Calculated properties

When AgSi2As3 [Cc, #9] is calculated with r²SCAN, the formation energy is -0.02 eV atom⁻¹.
We ran r²SCAN on Ga3AlAs4 [Amm2] and found that its formation energy is -0.50 eV atom⁻¹.
When Ta3Nb2Te4 [Cm] is calculated with HSE, the formation energy is -0.35 eV atom⁻¹.
We ran DFT-LDA on La2Au2Ga [P4/mbm, #127] (remark: doubtful: it includes the strain energy of another functional's geometry) and found that its formation energy is -0.69 eV atom⁻¹.
We ran GGA-PBEsol on Sr2AgPdNi2Au6 [C2] and found that its formation energy is -0.35 eV atom⁻¹.
We ran HSE on Mo6C5 [C2/m] (remark: doubtful: it includes the strain energy of another functional's geometry) and found that its formation energy is 0.05 eV atom⁻¹.
When Zr2IrP [P21/m, #11] is calculated with r²SCAN+SOC (remark: doubtful: it includes the strain energy of another functional's geometry), the formation energy is -1.21 eV atom⁻¹.
We ran GGA-PBEsol on Fe3Pt5CoNi [Pm] and found that its formation energy is -0.17 eV atom⁻¹.
We ran GGA-PBEsol on Hf2PdP2 [P63/mmc] and found that its formation energy is -1.13 eV atom⁻¹.
When SnHg3S4 [P-43m, #215] is calculated with N12, the formation energy is -0.08 eV atom⁻¹.
When Ni3PtS4 [Fmmm, #69] is calculated with GGA-PBEsol, the formation energy is -0.40 eV atom⁻¹.
We ran r²SCAN on La4PdPSeS [P2/m, #10] and found that its formation energy is -1.80 eV atom⁻¹.
We ran DFT-LDA on Sc4Sb3AsO12 [R3m] (remark: doubtful: it includes the strain energy of another functional's geometry) and found that its formation energy is -2.70 eV atom⁻¹.
When a two-dimensional crystal of Bi2Sb3GaTe9 [Cm, #8] (1-layer slab) is calculated with N12 (remark: doubtful: it includes the strain energy of another functional's geometry), the formation energy is -0.15 eV atom⁻¹.
We ran DFT-LDA on Sc5Co2In4 [Pbam, #55] (remark: doubtful: it includes the strain energy of another functional's geometry) and found that its formation energy is -0.53 eV atom⁻¹.
We ran r²SCAN+rVV10 on a two-dimensional crystal of CoPtSe4 [P2/m, #10] (1-layer slab) and found that its formation energy is -0.23 eV atom⁻¹.
When TiMoSi4 [C2/m, #12] is calculated with rev-vdW-DF2 (remark: doubtful: it includes the strain energy of another functional's geometry), the formation energy is -0.29 eV atom⁻¹.
When RhPt3Cu12 [P4/mmm] is calculated with r²SCAN, the formation energy is -0.11 eV atom⁻¹.
When ordered inverse spinel zinc orthotitanate is calculated with DFT-LDA (remark: doubtful: it includes the strain energy of another functional's geometry), the formation energy is -2.44 eV atom⁻¹. When it is measured, the formation enthalpy is -1649.8 kJ/mol (tetragonal, 298 K).
We ran r²SCAN+rVV10 on Y5NiSe4 [I4/m, #87] and found that its formation energy is -1.75 eV atom⁻¹.
When BaSrMgIn [F-43m, #216] is calculated with GGA-PBEsol, the formation energy is -0.27 eV atom⁻¹.
We ran DFT-LDA on a sheet of GeBiGaTe4 [R3m] (1 layer) (remark: doubtful: it includes the strain energy of another functional's geometry) and found that its formation energy is -0.10 eV atom⁻¹.
We ran r²SCAN on VFe2PdPt5 [Fmm2] (remark: doubtful) and found that its formation energy is -0.41 eV atom⁻¹.
We ran r²SCAN+D4 on AlSiS3 [P-31m] and found that its formation energy is -0.98 eV atom⁻¹.
We ran HSE on zircon scandium vanadate and found that its formation energy is -3.05 eV atom⁻¹.
When Nb2Si [I4/mcm, #140] is calculated with DFT-LDA (remark: doubtful: it includes the strain energy of another functional's geometry), the formation energy is -0.60 eV atom⁻¹.
When Pb6STe5 [C2/m, #12] is calculated with DFT-LDA (remark: doubtful: it includes the strain energy of another functional's geometry), the formation energy is -0.39 eV atom⁻¹.
We ran r²SCAN+D3(BJ)-ATM on Ba4GaTaO8 [Cmmm, #65] and found that its formation energy is -3.03 eV atom⁻¹.
When TiCo2P2 [P-3m1, #164] is calculated with GGA-PBEsol, the formation energy is -0.93 eV atom⁻¹.
We ran vdW-DF-cx on Au5Ga2Pb2 [C2/m, #12] (remark: doubtful: it includes the strain energy of another functional's geometry) and found that its formation energy is -0.11 eV atom⁻¹.
We ran GGA-PBEsol on Rh6Al2B [Fm-3m] and found that its formation energy is -0.53 eV atom⁻¹.
When Sc3Fe4Ge2Si2 [Immm, #71] is calculated with SOGGA (remark: not the ground state), the formation energy is -0.70 eV atom⁻¹.